{"compound": "FrAmSe₄", "space_group": "#125", "method": "r2SCAN+rVV10", "E_f [eV atom⁻¹]": -1.20}
{"compound": "YMg5Ir2", "space_group": "Immm", "method": "DFT-r2SCAN", "E_f [eV atom⁻¹]": -0.39}
{"compound": "ZnNiFeF₆", "space_group": "#102", "method": "r2SCAN+U", "E_f [eV atom⁻¹]": -2.48}
{"compound": "Zr3NbGa2C2", "space_group": "P3m1", "method": "DFT-r2SCAN", "E_f [eV atom⁻¹]": -0.77}
{"compound": "TiMoAl₆", "space_group": "#123", "method": "DFT-r2SCAN", "E_f [eV atom⁻¹]": -0.40}
{"compound": "Ag₂GeF₈", "space_group": "#12", "method": "r2SCAN+rVV10", "E_f [eV atom⁻¹]": -1.91}
{"compound": "NaHf₂N₃", "space_group": "#63", "method": "DFT-r2SCAN", "E_f [eV atom⁻¹]": -1.56}
{"compound": "Tl₃PaGe₂Te₆", "space_group": "#12", "method": "r2SCAN+rVV10", "E_f [eV atom⁻¹]": -0.45}